DFT results

DFT (r2SCAN) gives Zn8Se3Te5 (Cm) a lattice constant a of 28.54 Å, a lattice constant b of 4.202 Å, a lattice constant c of 7.273 Å and a β of the conventional cell of 104.8 °.

DFT (r2SCAN) gives NiAuZn6 (P4/mmm) a density of states within about 0.4 eV of the Fermi level of 0.273 states/eV per atom.

DFT (r2SCAN) predicts that a neutral Cl interstitial in Cs2ThCl6 (P-3m1) (27-atom cell) has a largest shift of a host atom of 0.452 Å.

DFT-PBEsol gives Ge4S2SeTe (P21/m) a lattice constant a of 7.866 Å, a lattice constant b of 3.920 Å, a lattice constant c of 11.20 Å, a density of 5.399 g/cm³, a mean distance to the nearest neighbour of 2.636 Å and a β of the conventional cell of 91.65 °.

hybrid DFT (HSE06) predicts that the Cs2Po5(001) surface (C2/m, No. 12) (15.9 Å thin film) has a calculated smallest direct gap of 0.460 eV.

hybrid DFT (HSE06) gives a neutral S vacancy (site 1 of 3) in Ba2Sn3S8 (C2/m) (26-atom cell, from the pure elements) a formation energy of 1.76 eV.

DFT (r2SCAN) gives the (001) surface of KAuS3 (C2/c) (6.9 Å film) an electron affinity of 2.84 eV.

HISS gives the ordered Hg0.5Zn0.5Te(100) surface (Pna21, No. 33) (3.8 Å thin film) an ionization energy of 5.91 eV.

DFT-PBEsol predicts that the Sc2TaNbGe2(001) surface (P-4m2, No. 115) (7.4 Å thin film) has a work function of 2.61 eV.

AM05 gives RbMgSbBr6 (P312) a calculated widest gap near the Fermi level of 3.014 eV and a calculated gap between filled and empty levels of 3.014 eV.

r2SCAN+rVV10 predicts that a neutral vacant oxygen site (VO) (site 2 of 8) in MgCd2Zn5O8 (Pm, No. 6) (32-atom simulation cell, with respect to the elemental phases) has a formation energy of 4.37 eV.

DFT (r2SCAN) predicts that the Ba3Ga2Ge2(010) surface (Immm, No. 71) (12.4 Å thin film) has a surface energy of 0.87 J/m².